DFT results

## a free-standing (111) film of 5 cation layers cut from cubic P-43m HfO2, with 2 × (O replaced by 2 F) on each face per 44 Å² cell
r2SCAN on r2SCAN+rVV10 geometries results
remark: not checked against measurements; the film left that phase as it relaxed, and what it became depends on the search; the bare film was held to its symmetry
reaction energy ΔEr of the pristine film with HF, releasing H2O, per O replaced by 2 F (negative if favourable): -2.478 eV

## Cl/Ge(111) at a coverage of one Cl on every top-layer Ge atom, etch step (*Ge)3GeCl + MeOH(g) → (*Ge)3Ge(OCH3) + HCl(g) (MeOH replacing Cl), lateral cell size: 1.25 nm²
r2SCAN+rVV10 results
remark: its k-points omit Γ, so the gap may be too wide
E_HOMO − E_vac of the slab before reaction: -6.27 eV
lowest unoccupied level of the slab relative to the vacuum level before reaction: -4.91 eV
vacuum-referenced energy of the slab's highest occupied state after reaction and desorption of any volatile product: -6.04 eV